First-principles data

crystal, case, functional, remark, Sn 3d5/2 initial-state shift vs. Sn bound to 4 Cl in SnCl4(g) [eV]
"β-Si3N4(0001) (6.0 NH2/nm², 6.0 NH/nm²)", "Sn atom (bonded to 4 Cl, and to N of the surface) of intact adsorbed SnCl4, adsorbed at an areal density of 0.67/nm²", r2SCAN ΔSCF on r2SCAN+rVV10 geometries, not checked against measurements, -2.00